stibnite Sb2S3 [Pnma] was studied in rev-vdW-DF2, where its hole mass (harmonic mean over directions) equals 0.905 m_e.